According to mBEEF, PdNi5Te6Se2 (R3m) (remark: doubtful: it includes the strain energy of another functional's geometry) has an enthalpy of mixing ΔH$_{mix}$ from the F-43m end members PdNi$_5$Se$_8$ and PdNi$_5$Te$_8$ of 15.93 meV per atom.